Simulation summary

With PBEsol, we obtain for LiCa2AgCl6 [R3] (-1% biaxial strain in the (0001) plane) (remark: doubtful) a m_h* (harmonic average over directions) of 3.602 m₀.
Calculations on monoclinic Ga2Se3 (+5.4% shear deformation between [100] and [010]) with r²SCAN yield a m_h* (harmonic average over directions) of 0.400 m₀, a ΔE vs. the undeformed cell of 5.910 meV/atom and a τ_shear of 1.385 GPa.
Calculations on C18H8B2N4O4 [P-1, no. 2] (at 3 GPa) with HSE06+D3(BJ) (remark: doubtful) yield a m_h* (harmonic average over directions) of 0.891 m₀.
Calculations on SnPbGe4Si10 [Amm2, no. 38] ((010) plane strained biaxially by -0.75%) with PBEsol (remark: doubtful: the gap is so narrow that the bands may be inverted) yield a m_h* (harmonic average over directions) of 0.158 m₀.